Calculated properties

rSCAN predicts that NbMo3S8 (P-6m2) has a calculated E_gap of 0.00 eV.
DFT-r2SCAN predicts that Sc3InAlN5 (Cm) (+3.6% (100) biaxial strain) has a calculated E_gap of 1.24 eV.